## Cu (Fm-3m, No. 225), Ni-F pair (Ni on Cu's site and F on Cu's site), 108 sites, pair separation 3.99 Å, site-to-site distance 3.57 Å, zero shared host neighbours
DFT (r2SCAN) results
μ(Ni): 0.00 μ_B
μ(F): 0.00 μ_B